Simulation summary

Within r²SCAN-D4//ωB97X-D3(BJ), gaseous Cu(nacnac)(NCMe) (name: (acetonitrile)(N,N'-dimethyl-2,4-pentanediiminato)copper) (remark: not checked against measurements; the ion is at best metastable) is found to have an anion vertical detachment energy of 1.47 eV.